| Crystal | Symmetry | Case | Method | Strain along the (0001) plane normal [%] |
|---|---|---|---|---|
| cupric sulfide (CuS) | P63mc, No. 186 | +1.2% biaxial strain in the (0001) plane | r²SCAN | -1.204 |
| Fr6Se2IBr | P-6m2 | +1% biaxial strain in the (0001) plane | r²SCAN | -0.752 |
| Pt1 Se6 Sn2 | P-31m, No. 162 | -0.75% biaxial strain in the (0001) plane | r²SCAN+rVV10 | 0.776 |
| SrIrGe2 | R-3m | +1.5% biaxial strain in the (0001) plane | PBEsol | -1.409 |
| aluminum monotelluride (AlTe) | R-3m, No. 166 | +1.5% biaxial strain in the (0001) plane | r²SCAN+D3(BJ) | -0.883 |
| Co3 Ga1 Mg2 | R-3m, No. 166 | -2% biaxial strain in the (0001) plane | r²SCAN | 0.864 |
| Pt3 Si3 Ti2 Zr1 | P3m1, No. 156 | -1% biaxial strain in the (0001) plane | r²SCAN | 0.809 |
| silicon phosphide (SiP) | P-3m1, No. 164 | +1% biaxial strain in the (0001) plane | r²SCAN+D3(BJ) | -0.906 |
| cesium hexabromotungstate(V) (CsWBr6) | R-3m, No. 166 | +1.5% biaxial strain in the (0001) plane | r²SCAN | -0.485 |
| Se3 Ta1 Te1 W1 | P3m1, No. 156 | +1.5% biaxial strain in the (0001) plane | r²SCAN+rVV10 | -0.510 |
| MgCN2 | R-3m | +0.75% biaxial strain in the (0001) plane | HSE06 | -0.225 |
| S3 Se1 Sn2 | R-3m, No. 166 | +2.4% biaxial strain in the (0001) plane | r²SCAN | -1.063 |
| delta-AuSn | - | +1.2% biaxial strain in the (0001) plane | r²SCAN | -0.719 |
| InSbGeTe4 | R3m | -2% biaxial strain in the (0001) plane | r²SCAN+rVV10 | 2.058 |
| O6 Os2 Sr1 | P-31m, No. 162 | +0.5% biaxial strain in the (0001) plane | r²SCAN | -0.720 |
| Al1 As2 B3 P2 | P3m1, No. 156 | -2% biaxial strain in the (0001) plane | r²SCAN | 0.604 |
| Ti2Ge5C7 | R3m | -1.2% biaxial strain in the (0001) plane | r²SCAN | 0.523 |
| Al1 Ga1 In2 O6 | P-6m2, No. 187 | +2.4% biaxial strain in the (0001) plane | r²SCAN | -2.220 |
| Al2 B6 N5 P3 | P3m1, No. 156 | -4.5% biaxial strain in the (0001) plane | r²SCAN | 1.208 |
| KAlSbH | R3m | -1% biaxial strain in the (0001) plane | r²SCAN | 0.423 |
| Cd3 Mg1 S2 Se2 | R3m, No. 160 | -1% biaxial strain in the (0001) plane | HSE06 | 0.796 |
| wurtzite magnesium telluride | - | -1.5% biaxial strain in the (0001) plane | r²SCAN | 1.216 |
| Al2 As1 Ga1 P2 | P3m1, No. 156 | +1.5% biaxial strain in the (0001) plane | r²SCAN | -0.698 |
| Cd1 Se2 Zn1 | R3m, No. 160 | -1% biaxial strain in the (0001) plane | r²SCAN | 0.744 |
| S2 Se6 Te2 Ti5 | P3m1, No. 156 | +1% biaxial strain in the (0001) plane | r²SCAN+rVV10 | -0.647 |
| Hf1 S6 Ti2 | P-31m, No. 162 | -0.5% biaxial strain in the (0001) plane | r²SCAN+D3(BJ) | 0.210 |
| 3R-MoSSe | R3m | +0.75% biaxial strain in the (0001) plane | r²SCAN+D3(BJ) | -0.430 |
| Pb5 Se4 Te1 | R-3m, No. 166 | +2% biaxial strain in the (0001) plane | HSE06 | -2.021 |
| B1 Ga1 P2 | P3m1, No. 156 | +3% biaxial strain in the (0001) plane | HSE06 | -0.752 |
| Al4 Ga1 P1 Sb4 | R3m, No. 160 | +1% biaxial strain in the (0001) plane | r²SCAN | -0.484 |
| Si3 Sn1 | R-3m, No. 166 | +1.5% biaxial strain in the (0001) plane | r²SCAN | -0.594 |
| low-pressure magnesium boron nitride | - | -1% biaxial strain in the (0001) plane | HSE06 | 0.474 |